DFT results

| Compound | Case | Functional | Remark | Result |
|---|---|---|---|---|
| 5-layer stack of BN in Ab Bc Cb Bc Cb stacking | stacking written from the bottom layer up, anion sites capitalized | rev-vdW-DF2 | not checked against measurements | ⟨φ⟩_2 − ⟨φ⟩_1 (layer averages of the electrostatic potential at the atoms, numbered from the lowest layer) 161.0 mV; ⟨φ⟩_3 − ⟨φ⟩_2 (layer averages of the electrostatic potential at the atoms, numbered from the lowest layer) 6.1 mV; ⟨φ⟩_4 − ⟨φ⟩_3 (layer averages of the electrostatic potential at the atoms, numbered from the lowest layer) -1.4 mV; ⟨φ⟩_5 − ⟨φ⟩_4 (layer averages of the electrostatic potential at the atoms, numbered from the lowest layer) -28.6 mV |
| a 4-layer stack of MoS2 in AbA BaB AcA CaC stacking | sites lettered from the bottom, anions in capitals | r2SCAN+rVV10 | not checked against measurements | ⟨φ⟩_2 − ⟨φ⟩_1 (layer averages of the electrostatic potential at the atoms, numbered from the lowest layer) 7.6 mV; interlayer charge transfer (electrons moving from layer 1 up to layer 2) -0.10 ×10¹² cm⁻²; ⟨φ⟩_3 − ⟨φ⟩_2 (layer averages of the electrostatic potential at the atoms, numbered from the lowest layer) -55.7 mV; interlayer charge transfer (electrons moving from layer 2 up to layer 3) 1.77 ×10¹² cm⁻²; ⟨φ⟩_4 − ⟨φ⟩_3 (layer averages of the electrostatic potential at the atoms, numbered from the lowest layer) -8.5 mV; interlayer charge transfer (electrons moving from layer 3 up to layer 4) 0.05 ×10¹² cm⁻² |
| 5-layer stack of WS2 in AbA CaC BcB CbC BcB stacking | stacking written from the bottom layer up, anion sites capitalized | HSE06 on r2SCAN+rVV10 geometries | not checked against measurements | ⟨φ⟩_2 − ⟨φ⟩_1 (layer averages of the electrostatic potential at the atoms, numbered from the lowest layer) 55.0 mV; ⟨φ⟩_3 − ⟨φ⟩_2 (layer averages of the electrostatic potential at the atoms, numbered from the lowest layer) 49.5 mV; ⟨φ⟩_4 − ⟨φ⟩_3 (layer averages of the electrostatic potential at the atoms, numbered from the lowest layer) -0.4 mV; ⟨φ⟩_5 − ⟨φ⟩_4 (layer averages of the electrostatic potential at the atoms, numbered from the lowest layer) -6.2 mV |
| 5-layer stack of WSe2 in AbA CaC BcB CaC AcA stacking | stacking written from the bottom layer up, anion sites capitalized | rev-vdW-DF2 with spin-orbit coupling | not checked against measurements | ⟨φ⟩_2 − ⟨φ⟩_1 (layer averages of the electrostatic potential at the atoms, numbered from the lowest layer) 61.3 mV; ⟨φ⟩_3 − ⟨φ⟩_2 (layer averages of the electrostatic potential at the atoms, numbered from the lowest layer) 51.4 mV; ⟨φ⟩_4 − ⟨φ⟩_3 (layer averages of the electrostatic potential at the atoms, numbered from the lowest layer) -50.7 mV; ⟨φ⟩_5 − ⟨φ⟩_4 (layer averages of the electrostatic potential at the atoms, numbered from the lowest layer) -10.7 mV |
| 4-layer stack of H-MoTe2 in AbA BcB CaC AcA stacking | stacking written from the bottom layer up, anion sites capitalized | optB86b-vdW | not checked against measurements | ⟨φ⟩_2 − ⟨φ⟩_1 (layer averages of the electrostatic potential at the atoms, numbered from the lowest layer) -46.7 mV; ⟨φ⟩_3 − ⟨φ⟩_2 (layer averages of the electrostatic potential at the atoms, numbered from the lowest layer) -54.8 mV; ⟨φ⟩_4 − ⟨φ⟩_3 (layer averages of the electrostatic potential at the atoms, numbered from the lowest layer) -10.8 mV |
| stack of α-In2Se3-type In2S3 (fourfold side up), α-In2Se3-type In2S3 (fourfold side down) and α-In2Se3-type In2S3 (fourfold side down) (bottom to top) in AcBbA BcCaB CaAbC stacking | stacking written from the bottom layer up, anion sites capitalized | optB86b-vdW | not checked against measurements; rough, as the gap is nearly or fully closed | ⟨φ⟩_2 − ⟨φ⟩_1 (layer averages of the electrostatic potential at the atoms, numbered from the lowest layer) 133.3 mV; ⟨φ⟩_3 − ⟨φ⟩_2 (layer averages of the electrostatic potential at the atoms, numbered from the lowest layer) -1159.1 mV |
| 3-layer stack of MoSi2N4 in AbBcBbA CaAbAaC AcCbCcA stacking | stacking written from the bottom layer up, anion sites capitalized | LDA | not checked against measurements | ⟨φ⟩_2 − ⟨φ⟩_1 (layer averages of the electrostatic potential at the atoms, numbered from the lowest layer) -125.9 mV; ⟨φ⟩_3 − ⟨φ⟩_2 (layer averages of the electrostatic potential at the atoms, numbered from the lowest layer) -4.4 mV |
| a 4-layer stack of MoSe2 in AbA BcB AbA BaB stacking | sites lettered from the bottom, anions in capitals | optB86b-vdW | not checked against measurements | ⟨φ⟩_2 − ⟨φ⟩_1 (layer averages of the electrostatic potential at the atoms, numbered from the lowest layer) -39.5 mV; ⟨φ⟩_3 − ⟨φ⟩_2 (layer averages of the electrostatic potential at the atoms, numbered from the lowest layer) 48.1 mV; ⟨φ⟩_4 − ⟨φ⟩_3 (layer averages of the electrostatic potential at the atoms, numbered from the lowest layer) -8.2 mV |
| 3-layer stack of InSe in AbbA BccB CbbC stacking | stacking written from the bottom layer up, anion sites capitalized | HSE06 on r2SCAN+rVV10 geometries | not checked against measurements | ⟨φ⟩_2 − ⟨φ⟩_1 (layer averages of the electrostatic potential at the atoms, numbered from the lowest layer) 12.1 mV; ⟨φ⟩_3 − ⟨φ⟩_2 (layer averages of the electrostatic potential at the atoms, numbered from the lowest layer) -12.5 mV |
| a 5-layer stack of GaSe in AbbA CaaC AbbA CaaC AbbA stacking | sites lettered from the bottom, anions in capitals | optB86b-vdW | not checked against measurements | ⟨φ⟩_2 − ⟨φ⟩_1 (layer averages of the electrostatic potential at the atoms, numbered from the lowest layer) 35.6 mV; ⟨φ⟩_3 − ⟨φ⟩_2 (layer averages of the electrostatic potential at the atoms, numbered from the lowest layer) -24.0 mV; ⟨φ⟩_4 − ⟨φ⟩_3 (layer averages of the electrostatic potential at the atoms, numbered from the lowest layer) 24.1 mV; ⟨φ⟩_5 − ⟨φ⟩_4 (layer averages of the electrostatic potential at the atoms, numbered from the lowest layer) -35.6 mV |